First-principles data

formula	case	theory	maximum Hirshfeld spin population ρ<sub>s</sub>(Cl)	Hirshfeld spin population on the pyridine ligand
gaseous BCl3(py)⁻	doublet, anion of: trichloro(pyridine)boron	ωB97X-D3(BJ)	0.01	0.95